{"compound": "InGa3N2Sb2", "space_group": "C2", "system": "Zn substituting for In, 1 in 4", "method": "HSE", "energy of substitution [eV]": 0.32}
{"compound": "Pd₄Sn₇Sr₃", "space_group": "P-1", "system": "Ag_Pd (5-fold site), 1 in every 8 substituted", "method": "HSE", "remark": "doubtful: it includes the strain energy of another functional's geometry", "energy of substitution [eV]": 1.35}
{"compound": "Pb3Sn3S4Se2", "space_group": "P-1", "system": "Au substituting for Sn (next to 3 S and 3 Se), 1 in 9", "method": "rSCAN", "remark": "doubtful: it includes the strain energy of another functional's geometry", "energy of substitution [eV]": 1.08}
{"compound": "Al₆Mn", "space_group": "Cmcm", "system": "As_Mn, 1 in every 4 substituted", "method": "r²SCAN", "energy of substitution [eV]": 2.39}
{"compound": "PtSbTe", "space_group": "P213", "system": "Sn substituting for Pt, 1 in 8", "method": "GGA-PBEsol", "energy of substitution [eV]": 1.64}
{"compound": "HfPd₄Pt₃", "space_group": "C2/m", "system": "Mn_Hf, 1 in every 4 substituted", "method": "r²SCAN", "energy of substitution [eV]": 2.53}
{"compound": "silicon", "space_group": "Ia-3", "system": "Ru_Si, 1 in every 64 substituted", "method": "PET-OMat-S (machine-learned potential)", "energy of substitution [eV]": 0.46}
{"compound": "Ga₂Ni₅Pt", "space_group": "I4/mmm", "system": "Co_Pt, 1 in every 4 substituted", "method": "PET-OMat-S (machine-learned potential)", "energy of substitution [eV]": 0.61}
{"compound": "HfS₂Se₂Zr", "system": "As_S (next to 2 Hf and 1 Zr) in a sheet, 1 in every 12 substituted", "method": "r²SCAN", "remark": "doubtful", "energy of substitution [eV]": 2.84}
{"compound": "Sc3GaCN", "space_group": "P-3m1", "system": "Cd substituting for Ga, 1 in 6", "method": "SevenNet-l3i5 (machine-learned potential)", "energy of substitution [eV]": 0.20}
{"compound": "BGaPSb", "space_group": "P3m1", "system": "Sn_P, 1 in every 9 substituted", "method": "GGA-PBEsol", "remark": "doubtful", "energy of substitution [eV]": 1.94}
{"compound": "Li2ZnGeSe4", "space_group": "Pc", "system": "Na substituting for Li (site 1 of 2), 1 in 8", "method": "PET-OMat-S (machine-learned potential)", "energy of substitution [eV]": 0.32}
{"compound": "rock-salt tantalum carbide", "system": "Fe_Ta, 1 in every 16 substituted", "method": "HSE", "remark": "doubtful", "energy of substitution [eV]": 3.11}
{"compound": "In5Al2P7", "space_group": "P1", "system": "Zn substituting for In (site 2 of 5), 1 in 10", "method": "SevenNet-0 (machine-learned potential)", "energy of substitution [eV]": 0.02}
{"compound": "copper molybdate-III", "space_group": "P-1", "system": "As_O (next to 1 Mo), 1 in every 16 substituted", "method": "GGA-PBEsol", "remark": "not the ground state; doubtful: the cell isn't fully relaxed", "energy of substitution [eV]": 1.89}
{"compound": "Bi₅HfLa₃", "space_group": "P6₃/mcm", "system": "Zr_La, 1 in every 12 substituted", "method": "r²SCAN", "energy of substitution [eV]": 2.57}
{"compound": "Ag₃HfS₄", "space_group": "P-43m", "system": "vanadium-for-Hf substitution, 1 in every 4 substituted", "method": "HSE", "energy of substitution [eV]": 0.49}
{"compound": "As₂Ga₇P₂Sb₃", "space_group": "Cm", "system": "Se_Sb (site 1 of 3), 1 in every 9 substituted", "method": "r²SCAN", "remark": "doubtful", "energy of substitution [eV]": -0.37}
{"compound": "GaNiPd", "space_group": "P4/nmm", "system": "Zn_Pd, 1 in every 8 substituted", "method": "SCAN+rVV10", "remark": "doubtful: it includes the strain energy of another functional's geometry", "energy of substitution [eV]": 0.68}
{"compound": "HgPb₃Sn₂Te₆", "space_group": "Pm", "system": "Al_Pb (site 2 of 3), 1 in every 6 substituted", "method": "LDA", "remark": "doubtful: it includes the strain energy of another functional's geometry", "energy of substitution [eV]": 0.11}
{"compound": "As₂BiPd₇", "space_group": "Fmmm", "system": "Ag_Pd (4-fold site), 1 in every 21 substituted", "method": "GGA-PBEsol", "energy of substitution [eV]": 1.01}
{"compound": "N₄TiVZr₂", "space_group": "R3m", "system": "Fe_V, 1 in every 4 substituted", "method": "r²SCAN", "remark": "doubtful: the cells may be in different spin or electronic states, so their differences needn't come from the stated change", "energy of substitution [eV]": 1.12}
{"compound": "AuCr4GaS8", "space_group": "F-43m", "system": "Cd substituting for Au, 1 in 4", "method": "SevenNet-0 (machine-learned potential)", "remark": "not the ground state", "energy of substitution [eV]": -0.81}
{"compound": "3C-silicon carbide", "system": "Cd_Si, 1 in every 27 substituted", "method": "PET-OMat-S (machine-learned potential)", "energy of substitution [eV]": 5.75}
{"compound": "In3Al3PAs5", "space_group": "Pm", "system": "Te substituting for As (site 3 of 5), 1 in 10", "method": "MACE-MPA-0+D3(BJ) (machine-learned potential)", "energy of substitution [eV]": 0.24}
{"compound": "YAlN2", "space_group": "P-4m2", "system": "Cd substituting for Al, 1 in 8", "method": "GGA-PBEsol", "energy of substitution [eV]": 3.21}
{"compound": "Cd₄MgS₃Se₂", "space_group": "Cm", "system": "Hg_Cd (site 4 of 4), 1 in every 16 substituted", "method": "r²SCAN", "energy of substitution [eV]": 1.17}
{"compound": "α-mercury sulfide", "system": "C_S, 1 in every 12 substituted", "method": "HSE06+D3(BJ)", "energy of substitution [eV]": 6.33}
{"compound": "Ir₃Ru", "space_group": "P6₃/mmc", "system": "Co_Ir, 1 in every 18 substituted", "method": "HSE", "remark": "doubtful: the cells may be in different spin or electronic states, so their differences needn't come from the stated change", "energy of substitution [eV]": -0.49}
{"compound": "hexagonal YGaO3", "space_group": "P63cm", "system": "Re substituting for Ga, 1 in 6", "method": "r²SCAN", "energy of substitution [eV]": 3.92}
{"compound": "Ba₂Bi₂Mg", "space_group": "C2/c", "system": "Au_Mg, 1 in every 6 substituted", "method": "r²SCAN", "energy of substitution [eV]": 0.92}
{"compound": "La2ZnPtO6", "space_group": "P21/c", "system": "S substituting for O (site 3 of 3), 1 in 24", "method": "HSE", "energy of substitution [eV]": 2.93}